Within optPBE-vdW, a (11-20)-oriented surface of ZnSiO3 in R3m, rhombohedral (9.4 Å thick) is found to have an E_vac − E_CBM of 4.27 eV.
Within DFT-PBEsol, a nanosheet of Pt4S3Se5 (remark: doubtful) is found to have an E_vac − E_CBM of 4.18 eV.
A (100)-oriented surface of BaCuSeF in P4/nmm, tetragonal (6.2 Å thick) was studied in vdW-DF2, where its E_vac − E_CBM equals 2.62 eV.
Within DFT (LDA), a nanosheet of TaOI2 in C2/m, monoclinic (1L) is found to have an E_vac − E_CBM of 4.36 eV.
Within HSE06+D3, a nanosheet of SrMg2I6 in C2/m, monoclinic (1L) is found to have an E_vac − E_CBM of 2.58 eV.
A (0001)-oriented surface of CdO in P6_3/mmc, hexagonal (9.5 Å thick) was studied in r2SCAN+rVV10, where its E_vac − E_CBM equals 4.79 eV.
A (100)-oriented surface of SrAu2SiSe4 in I222, orthorhombic (9.8 Å thick) was studied in DFT (r2SCAN), where its E_vac − E_CBM equals 3.41 eV.
A (10-10)-oriented surface of Al3AsSb2 in P6_3mc, hexagonal (7.3 Å thick) was studied in hybrid DFT (HSE06), where its E_vac − E_CBM equals 3.76 eV.
A (110)-oriented surface of monoclinic wolframite ScNbO4 (7.3 Å thick) was studied in DFT (r2SCAN), where its E_vac − E_CBM equals 3.54 eV.
A (100)-oriented surface of SrTiN2 in P4/nmm, tetragonal (5.8 Å thick) was studied in DFT-PBEsol, where its E_vac − E_CBM equals 1.89 eV.
Within DFT (r2SCAN), the (100) surface of Sr2Sb2Te in I4/mmm (4.3 Å film) is found to have an E_vac − E_CBM of 3.13 eV.
A sheet of SrS2O6 in R3 (3 layers) was studied in PBEsol+D3(BJ), where its E_vac − E_CBM equals 2.27 eV.
Within HSE06+D3, a nanosheet of Hf2ZrS3Se3 in P31m, trigonal (layer count 2) (remark: doubtful: the run may have ended in a false, metastable or unconverged electronic or spin state) is found to have an E_vac − E_CBM of 4.98 eV.
Within DFT (r2SCAN), the (010) surface of BaO3 in Aea2 (7.1 Å film) is found to have an E_vac − E_CBM of 1.40 eV.
A (11-20)-oriented film of HgZn2S3 (≈8-Å-thick layer, indices in the ordered crystal's lattice basis) was studied in PBEsol+D3(BJ), where its E_vac − E_CBM equals 4.29 eV.
Within DFT (r2SCAN), a (11-20)-oriented surface of ScCuOS in R-3m, rhombohedral (9.0 Å thick) is found to have an E_vac − E_CBM of 3.76 eV.